DFT-r2SCAN gives a Ga atom (bonded to 5 O; 3.58 Å from the defect) at an O vacancy (charge 0; the missing O was bonded to 3 In; nearest metals In at 1.7 Å, In at 2.1 Å, In at 2.4 Å, Ga at 2.9 Å and Ga at 3.5 Å) in a-InGaZnO₄ obtained at a quenching rate of 3 K ps⁻¹ (remark: not checked against measurements; a learned potential made the glass; with the core hole its sign may differ) an initial-state Ga 1s binding-energy shift (relative to its element's mean in the defect-free film) of 0.00 eV and an initial-state Ga 1s binding-energy shift (relative to the same atom without the defect) of 0.05 eV.